First-principles data

Compound, System, Theory, Bader charge of the reacting W atom at the transition state [e], Bader charge of the reacting C atom at the transition state [e], Bader charge of the reacting H atom at the transition state [e]
bare W(110), "reaction Hf(OiPr)4 → C12H27HfO4* + H* (by C-H scission; Hf(OiPr)4 = tetraisopropoxohafnium) at a full inhibitor layer of acetic acid (bound by AcOH → C2H3O2* + ½ H2; 7.4 per nm²), less one molecule per cell,, 1.48 nm² cell", r²SCAN+rVV10, 0.36, -0.28, -0.24